First-principles data

When Cs2S3 (Cmc21) is calculated with DFT-PBEsol (remark: without LO-TO splitting), the top zone-centre optical mode is 460 cm^-1.
When cubic PTO (Pm3̄m, #221) (relaxed from Pmmm) is calculated with PBE0 (remark: doubtful: it includes the strain energy of another functional's geometry), the total energy with respect to the P4mm structure is 34.41 meV atom⁻¹.
We ran DFT-PBEsol on ZrTiNi2 (Pm) and found that its mean atomic volume is 15 Å³ per atom.
When V6CuNi (Pm-3) is calculated with DFT-PBE, the density of states within about 0.2 eV of the Fermi energy is 1.470 states/eV per atom, the GH is 88.24 GPa, the Hill-averaged Young's modulus is 229.1 GPa, the elastic tensor component C11 is 354.9 GPa, the elastic tensor component C12 is 106.1 GPa and the elastic tensor component C44 is 69.93 GPa.